First-principles data

With r2SCAN+rVV10, we obtain for BeGeN₂(1 0 0) surface [Pna2₁] (12.9 Å film) (remark: doubtful: the cell isn't fully relaxed) an electron affinity (EA) of 3.99 eV.
With HISS, we obtain for K₃NbO₂S₂(1 1 0) surface [Fmm2] (13.7 Å film) an electron affinity (EA) of 1.96 eV.
Calculations on Li₃LaAs₂(10-10) surface [P-3m1] (14.9 Å film) with r²SCAN yield an electron affinity (EA) of 3.37 eV.
Calculations on a 2D sheet of Pt₃TiTeSe₇ [Cm] (1 layer) with optB88-vdW (remark: doubtful) yield an electron affinity (EA) of 5.11 eV.
With r²SCAN, we obtain for CaTiSb₂(11-20) surface [R3m] (6.0 Å film) an electron affinity (EA) of 3.34 eV.
With PBEsol+D3(BJ), we obtain for K₂PbSeTe(0 1 0) surface [P2₁/m] (13.5 Å film) an electron affinity (EA) of 2.69 eV.
Calculations on Br at the I position (Br_{I}) in a sheet of calcium diiodide (1 in 24) with PBEsol yield an electron affinity (EA) of 2.92 eV.
With HSEsol, we obtain for magnesium carbodiimide(11-20) surface [P6₃/mmc] (4.9 Å film) an electron affinity (EA) of 1.82 eV.
With r²SCAN, we obtain for CoAsO₄(1 1 0) surface [Imma] (6.0 Å film) an electron affinity (EA) of 5.04 eV.
Calculations on rutile germanium oxide(1 0 0) surface [P4₂/mnm] (8.9 Å film) with PBEsol yield an electron affinity (EA) of 6.18 eV.
Calculations on LaHS₂(1 0 0) surface [P2₁/m] (15.6 Å film) with HSE06 yield an electron affinity (EA) of 2.60 eV.
Calculations on calcium tin oxide(1 0 0) surface [Pnma] (8.5 Å film) with PBEsol yield an electron affinity (EA) of 4.67 eV.
With r²SCAN, we obtain for the (110) surface of HfTiSe4 [Imma] (10.3 Å film) an electron affinity (EA) of 5.27 eV.
With AM05, we obtain for a (010)-oriented film of Cs₄RuO₄ (about 13 Å thick (on the ordered crystal's own axes), with S for the outermost O) an electron affinity (EA) of 1.14 eV.
Calculations on the (001) surface of W2RuSe4 [P-1] (13.4 Å film) with PBEsol yield an electron affinity (EA) of 4.68 eV.
Calculations on a 2D sheet of Zr₃S₂Se₃Te with vdW-DF-C09 yield an electron affinity (EA) of 5.13 eV.
Calculations on the (11-20) surface of BaSrTe2 [R-3m] (9.6 Å film) with r2SCAN+D3(BJ) yield an electron affinity (EA) of 2.31 eV.
Calculations on ordered InP₀.₂₅As₀.₇₅(0 1 0) surface [Cm] (6.4 Å film) with LDA yield an electron affinity (EA) of 4.63 eV.
With HLE16, we obtain for ordered AlAs₀.₅Sb₀.₅(0 1 0) surface [Pmc2₁] (14.4 Å film) an electron affinity (EA) of 4.75 eV.
With r²SCAN, we obtain for Rb₂Hg₂SnI₄(1 0 1) surface [I4/mmm] (12.5 Å film) an electron affinity (EA) of 3.92 eV.
Calculations on ordered In₀.₄Al₀.₆P₀.₆Sb₀.₄(11-20) surface [R3m] (8.3 Å film) with HLE16 yield an electron affinity (EA) of 4.44 eV.
With TM, we obtain for Ba₂MgS₂I₂(1 0 0) surface [I4/mmm] (12.4 Å film) an electron affinity (EA) of 2.40 eV.
With PBEsol, we obtain for the (11-20) surface of CsLaTe2 [R-3m] (9.4 Å film) an electron affinity (EA) of 2.59 eV.
Calculations on the (010) surface of K2AgVS4 [Fddd] (9.6 Å film) with HISS yield an electron affinity (EA) of 3.75 eV.
Calculations on YWN₃(0 1 0) surface [Pmc2₁] (17.7 Å film) with r²SCAN yield an electron affinity (EA) of 3.38 eV.
With HISS, we obtain for a neutral Ga vacancy in a sheet of GaBNP (32-atom cell) (remark: doubtful) an electron affinity (EA) of 5.44 eV.
Calculations on MgCu₂SnSe₄(0 1 0) surface [Pmn2₁] (14.0 Å film) with HISS+SOC (remark: doubtful: the k-points may have missed a band edge, or a crossing of bands) yield an electron affinity (EA) of 5.45 eV.
With HSE06, we obtain for strontium zirconium oxide(0 1 0) surface [C2/c] (10.0 Å film) an electron affinity (EA) of 1.31 eV.
Calculations on Cs₂Rb₂OAt₂(1 0 0) surface [I4/mmm] (11.3 Å film) with r²SCAN yield an electron affinity (EA) of 1.55 eV.
With MVS, we obtain for the (100) surface of InAl4As3Sb2 [C2] (4.7 Å film) an electron affinity (EA) of 4.65 eV.
Calculations on TlNi₃O₆(1 0 0) surface [C2/m] (9.4 Å film) with r²SCAN yield an electron affinity (EA) of 6.24 eV.
With PBEsol, we obtain for gallium orthovanadate(0 0 1) surface [C2/m] (12.4 Å film) an electron affinity (EA) of 4.86 eV.